Computed values

At the B3LYP-D4/C-PCM with no outer waters level, [VO(C₂HO₄)(OH)(H₂O)₂]+ (solvent: water) (distorted octahedral, singlet, ligand bound by 2 carboxyl O, protonated at carboxyl O; ligand, in any protonation state: oxalate) shows a d(O–H) of the most positively charged hydrogen of 0.974 Å, a ZPE of 281.0 kJ mol⁻¹ and a coordination number of V of 6.